| Formula | Symmetry | Method | Remark | Energy of mixing from La2Ni2AsP and La2Ni2AsSb in the P-6m2 structure [meV/atom] |
|---|---|---|---|---|
| As<sub>2</sub>La<sub>4</sub>Ni<sub>4</sub>PSb | No. 44 | HSE06 hybrid DFT | doubtful: the cell and its end members may not have kept one structure | -0.560 |